Sb2O9S2 [P41212] by r²SCAN -> total (electronic + ionic) dielectric constant 21.5
BaMg2As2O8 [R-3] by r²SCAN -> total (electronic + ionic) dielectric constant 10.2
margarosanite (PbCa2Si3O9) by r²SCAN -> total (electronic + ionic) dielectric constant 11.7
ZrVP2O8 [C2/m] by r²SCAN+U and HSE06 -> total (electronic + ionic) dielectric constant 9.4
KCuC2 [P42/mmc] by r²SCAN -> total (electronic + ionic) dielectric constant 6.5
GdBiO4 [C2/c] by r²SCAN and PBEsol -> total (electronic + ionic) dielectric constant 19.6
Ni2CrO2(BO3) [Pbam] by r²SCAN+U and HSE06 -> total (electronic + ionic) dielectric constant 8.3
Sr2HfRuO6 [I4/m] by PBEsol+U -> total (electronic + ionic) dielectric constant 24.4